DFT results

| Crystal | System | Functional | Transition-state interatomic distance of the Zn–P bond made in the reaction [Å] | Transition-state interatomic distance of the C–In bond made in the reaction [Å] | TS bond length of the Zn–C bond that is cleaved [Å] | Lower bound on ν‡ (imaginary mode, absolute value) [cm^-1] |
|---|---|---|---|---|---|---|
| pristine InP(110) surface | reaction ZnEt2 → ZnEt* + Et* (dissociative adsorption), 1.47 nm² cell | r²SCAN+rVV10 | 2.42 | 2.38 | 2.25 | 49 |